| Crystal | System | Method | Remark | Ground-state O partial charge from intrinsic atomic orbitals [e] |
|---|---|---|---|---|
| amorphous Al2O3 on an amorphous InGaZn4O7 substrate | O atom (bonded to 1 H at 0.96 Å, 1 Zn at 1.92 Å and 1 In at 2.19 Å; bonded to the added H; 5.9 Å into the amorphous InGaZn4O7 from the interface) at Sn on Zn's site with added H (charge +1; 6.2 Å into the amorphous InGaZn4O7 from the interface) in a stack | HSE06 | one small model of the interface; includes a wider rearrangement of the stack | -0.94 |